{"compound": "polar orthorhombic (Pca21) HfO2 with Be on 3.12% of the cation sites and compensating vacancies on 1.56% of the O sites", "system": "(111) film at +2% biaxial strain, one quasi-random Hf31BeO63 cell", "method": "r2SCAN+rVV10", "remark": "not checked against measurements", "calculated energy gap (counting any defect levels) [eV]": 4.5}
{"compound": "(Y, Sb) co-doped anatase TiO2 (1 Y_Ti + 1 Sb_Ti in 16 f.u.)", "system": "lowest arrangement found, stress-free, space group C2", "method": "LDA", "remark": "not checked against measurements", "calculated energy gap [eV]": 2.1}
{"compound": "polar orthorhombic (Pca21) Hf0.5Zr0.5O2 with Sr on 3.12% of the cation sites, compensating vacancies on 1.56% of the O sites and uncompensated vacancies on 1.56% of the O sites", "system": "stress-free, one quasi-random Zr16Hf15SrO62 cell, uniform polarization reversal with the polar and spacer layers swapping roles", "method": "HSE06 on r2SCAN+rVV10 geometries", "calculated energy gap (at the transition state) [eV]": 2.1}
{"compound": "layered hexagonal Al0.75Sc0.25N with its layers held flat and As on 8.33% of the anion sites", "system": "stress-free, one quasi-random Al36Sc12N44As4 cell", "method": "LDA", "remark": "the same calculation in HSE06 missed its lab check", "calculated energy gap (counting any defect levels) [eV]": 0.9}
{"compound": "Ca,O-codoped wurtzite Al0.75Sc0.25N with 4.17% of the cation sites occupied by Ca and 4.17% of the anion sites by O", "system": "stress-free, one quasi-random Al34Sc12Ca2N46O2 cell, uniform polarization reversal through the layered hexagonal structure", "method": "HSE06 on r2SCAN+rVV10 geometries", "calculated energy gap (at the transition state) [eV]": 3.2}
{"compound": "anion-substituted t-phase ZrO2 (P42/nmc) with 1.56% N and 1.56% H on anion sites", "system": "stress-free, Zr32O62NH cell", "method": "HSE06", "remark": "not checked against measurements", "calculated energy gap (counting any defect levels) [eV]": 5.1}
{"compound": "wurtzite GaN with 16.7% Zn and 16.7% Si on the cation sublattice", "system": "(0001) film at +2% biaxial strain, one quasi-random Ga32Zn8Si8N48 cell, uniform polarization reversal through the layered hexagonal structure", "method": "HSE06 on r2SCAN+rVV10 geometries", "calculated energy gap (at the transition state) [eV]": 2.7}
{"compound": "tetragonal (P42/nmc) ZrO2 with Sn on 6.25% of the cation sites", "system": "clamped to the polar phase's (111) plane at -2% biaxial strain, in its own lowest orientation, one quasi-random Zr30Sn2O64 cell", "method": "LDA", "remark": "not checked against measurements", "calculated energy gap (counting any defect levels) [eV]": 4.0}
{"compound": "antipolar o-Hf0.5Zr0.5O2 (Pbca) doped with 6.25 cat.% Al and with Cl on 3.12% of the anion sites", "system": "stress-free, one quasi-random Hf15Zr15Al2O62Cl2 cell", "method": "HSE06 on r2SCAN+rVV10 geometries", "remark": "not checked against measurements", "calculated energy gap (counting any defect levels) [eV]": 5.4}
{"compound": "La,Sc-codoped t-ZrO2 (P42/nmc) with 6.25% La and 6.25% Sc on the cation sublattice and 3.12% of O sites vacant for charge compensation", "system": "stress-free, one quasi-random Zr28La2Sc2O62 cell", "method": "r2SCAN", "remark": "not checked against measurements; the tetragonal cell is distorted, and is tetragonal only on average", "calculated energy gap (counting any defect levels) [eV]": 4.4}
{"compound": "polar orthorhombic (Pca21) HfO2 with Si on 6.25% of the cation sites and Sn on 6.25% of the cation sites", "system": "stress-free, one quasi-random Hf28Si2Sn2O64 cell", "method": "LDA", "remark": "not checked against measurements; the polar phase is strongly distorted", "calculated energy gap (counting any defect levels) [eV]": 3.9}
{"compound": "tetragonal (P42/nmc) HfO2 co-doped with 6.25 at.% Si and 6.25 at.% Ce (cation basis)", "system": "stress-free, one quasi-random Hf28Si2Ce2O64 cell", "method": "r2SCAN", "remark": "not checked against measurements; the tetragonal cell is distorted, and is tetragonal only on average", "calculated energy gap (counting any defect levels) [eV]": 2.4}
{"compound": "polar orthorhombic (Pca21) Hf0.5Zr0.5O2 with Ba on 3.12% of the cation sites and compensating vacancies on 1.56% of the O sites", "system": "clamped to the polar phase's (001) plane at +1% biaxial strain, in its own lowest orientation, one quasi-random Zr16Hf15BaO63 cell", "method": "HSE06 on r2SCAN+rVV10 geometries", "remark": "not checked against measurements", "calculated energy gap (counting any defect levels) [eV]": 5.4}
{"compound": "polar orthorhombic (Pca21) ZrO2 with In on 6.25% of the cation sites and compensating vacancies on 1.56% of the O sites", "system": "clamped to the polar phase's (001) plane at +2% biaxial strain, in its own lowest orientation, one quasi-random Zr30In2O63 cell", "method": "r2SCAN+rVV10", "remark": "not checked against measurements", "calculated energy gap (counting any defect levels) [eV]": 3.8}
{"compound": "Gd-substituted Pbca Hf0.25Zr0.75O2 (antipolar orthorhombic), Gd/(all cations) = 12.5%, compensating O vacancy site fraction = 3.12%", "system": "stress-free, one quasi-random Zr21Hf7Gd4O62 cell", "method": "r2SCAN+rVV10", "remark": "not checked against measurements; 4f levels left out", "calculated energy gap (counting any defect levels) [eV]": 4.1}
{"compound": "polar orthorhombic (space group No. 29) HfO2 with Ca on 3.12% of cation sites, compensating V_O on 1.56% and uncompensated V_O on 3.12% of O sites", "system": "stress-free, one quasi-random Hf31CaO61 cell, uniform polarization reversal with oxygen crossing the cation planes, through Pbcm", "method": "HSE06 on r2SCAN+rVV10 geometries", "calculated energy gap (at the transition state) [eV]": 2.0}